Computed values

HSE06 gives intermetallic AlCoRuNi in Pmmm (remark: doubtful) a mean atomic volume of 12.5 Å³/atom.